| Crystal | Case | Theory | Remark | net Mo GPC at 100 °C [atoms/nm²] | net Mo GPC at 200 °C [atoms/nm²] | net Mo GPC at 300 °C [atoms/nm²] |
|---|---|---|---|---|---|---|
| thermal ALD of Mo on Mo(111) from Mo((CH3)3CN)2(N(CH3)2)2, then O2, then H2 | doses: 10 Pa for 2 s then 100 Pa for 10 s then 100 Pa for 10 s, with 5 s purges | a mean-field microkinetic model on optB88-vdW//rev-vdW-DF2 (worse than guessing on published processes) | this model missed its lab check; the model has no sink for the precursor's carbon, so any that stays limits growth; saturation is unsure, as dense layers rebuild the surface; no growth of Mo, with solid MoO2 favoured; that may be false, as this functional puts deposition too far uphill | 0.00 | 0.00 | 0.00 |